Crystal, Space group, Functional, Result
CuIn2S4, Imma, r2SCAN meta-GGA, "electron effective mass m_n* (density of states) 3.6 m_0; effective conduction band density of states (300 K) 1.7e+20 per cm³; ΔE to next CB (same spin) 0.27 eV; valence-band hole effective mass 2.3 m_0; m*_DOS,h 5.5 m_0; effective density of states in the valence band at 300 K 3.2e+20 per cm³"
Sr3Ca2Rh2, C2/m, r2SCAN meta-GGA, ⟨q_Bader⟩(Sr) 1.05 e; ⟨q_Bader⟩(Ca) 1.04 e; ⟨q_Bader⟩(Rh) -2.61 e
Gd4Po3S4, C2/m, r2SCAN+rVV10, average atomic basin volume of gadolinium from Bader analysis 17.6 Å³; average atomic basin volume of polonium from Bader analysis 44.6 Å³; average atomic basin volume of sulfur from Bader analysis 28.7 Å³
Mg3Hf2In3, Pmmm, r2SCAN meta-GGA, L* 80; CIELAB a* -2; b* value 5; metric chroma C*_ab 5